- Ga3Al3P4As2 (space group Pmm2), +1% uniaxial strain along [010]: PBE volume per atom 21.9 A^3/atom
- NiVSi (space group F-43m): PBE net spin moment 0.30 μ_B/atom
- BeHgS2 (space group P63mc): HSE06@PBE calculated Eg (direct) 1.822 eV
- CrBiMoSb3 (space group Pm), +2.4% uniaxial strain along [100], other dimensions held: PBEsol density of electronic states g(E) within roughly 0.2 eV on either side of the Fermi level 0.804 states/eV per atom, spin polarization P close to the Fermi level -16.03 %, maximum site-projected spin moment 3.044 μB, energy relative to the unstrained structure 4.164 meV atom⁻¹, σ_uniaxial (tensile > 0) 2.641 GPa
- Ti2PbCaS6 (space group P4/mmm): PW91 density of electronic states g(E) within roughly 0.2 eV on either side of the Fermi level 0.300 states/eV per atom
- Zr2CN (space group P4/mmm): PBE volume per atom 12.6 A^3/atom
- AlScN2 (space group P3m1): SevenNet-0 (machine-learned potential) volume per atom 12.5 A^3/atom
- NiPd (space group P-6m2): revPBE net spin moment 0.53 μ_B/atom
- Cu7InO4 (space group P2/m), uniaxial strain ∥ [001]: +3%: PBE unit-cell edge length a 4.339 Å, b 5.880 Å, unit-cell parameter c 7.039 Å, crystal density 5.861 g/cm^3, mean NN distance 1.925 Å, d_min(In–first shell) 2.515 Å
- In2Sc3N5 (space group Immm): mBJ calculated bandgap energy 1.90 eV
- Ge2Bi2Te5 (space group Cm), -0.8% isotropic strain within the (001) plane: PBE longest Ge–X distance (X = first-shell neighbor) 3.437 Å, lattice strain Δd/d0 of the (001) planes 0.383 %
- HfAl (space group P-6m2): r2SCAN (remark: without LO-TO splitting) ω_max(Γ) 305 cm⁻¹